r2SCAN+rVV10 run on I41/amd Mo2N(001) on Fm-3m CaSe(100) finished: shortest interfacial contact distance = 2.47 angstrom, dipole-induced potential shift at the interface = 1.07 eV
r2SCAN+rVV10 with HSE06 band edges run on P-4m2 AlInP2(112) [zincblende (110)] on Pm-3m KHgF3(110) finished: VBO (AlInP₂ relative to KHgF₃) = 1.21 eV, CBO (AlInP₂ relative to KHgF₃) = 1.23 eV
r2SCAN+rVV10 run on SrMg₂Sb₂(0001)/As₂Te₃(001) stack finished: work of separation = 0.47 J m⁻², shortest interfacial contact distance = 2.69 angstrom, dipole-induced potential shift at the interface = -0.38 eV
HSE06 with spin–orbit coupling run on Si0.90625Ge0.09375/Si0.125Ge0.875 on Si(110) finished: CBO (Si₀.₁₂₅Ge₀.₈₇₅ relative to Si₀.₉₀₆₂₅Ge₀.₀₉₃₇₅) = 0.109 eV, VBO (Si₀.₉₀₆₂₅Ge₀.₀₉₃₇₅ relative to Si₀.₁₂₅Ge₀.₈₇₅) = -0.820 eV, calculated band gap of Si₀.₉₀₆₂₅Ge₀.₀₉₃₇₅ = 1.039 eV, calculated band gap of Si₀.₁₂₅Ge₀.₈₇₅ = 0.328 eV
DFT-r2SCAN run on interface between In₀.₅Ga₀.₅P and the GaAs(001) substrate finished: VBO (In₀.₅Ga₀.₅P relative to GaAs) = -0.23 eV, CBO (In₀.₅Ga₀.₅P relative to GaAs) = 0.20 eV
HSE06 with r2SCAN's spin-orbit shift run on Mo0.25W0.75Te2 on HfSe2 (remark: unreliable, as it has next to no gap) finished: calculated band gap of HfSe₂ = 1.132 eV, calculated band gap of Mo₀.₂₅W₀.₇₅Te₂ = 1.223 eV
r2SCAN+rVV10 run on SrTiO₃(100)/SrCuAs(101̄0) stack finished: work of separation = 0.80 J m⁻², shortest interfacial contact distance = 1.97 angstrom, dipole-induced potential shift at the interface = 0.22 eV
r2SCAN+rVV10 with HSE06 band edges run on Cu₃Au(111) coating on corundum-structured Al₂O₃(011̄2) finished: Φ_Bn = 4.14 eV
DFT-r2SCAN run on Hf₂Si on top of Si(100), with interfacial Sc finished: interface energy E_int = 0.73 J m⁻²
dielectric-dependent PBE0 run on a-Al₀.₇La₀.₃O₁.₅/Si heterojunction (remark: a learned potential made the glass; this method failed its lab check) finished: calculated band-gap energy of the gate insulator = 6.485 eV
r2SCAN+rVV10 with HSE06 band edges run on InSe(0001) (P6₃/mmc) covered by LaBr₃(101̄0) finished: VBO (LaBr₃ relative to InSe) = -1.93 eV, CBO (LaBr₃ relative to InSe) = 1.35 eV
r2SCAN+rVV10 with HSE06 band edges run on Pt₂Ge₃(001)/LaCuO₂(011̄2) (remark: this method failed a lab check: a barrier's change between two metals on one substrate) finished: Φ_Bn = 1.59 eV, Φ_Bp = 2.23 eV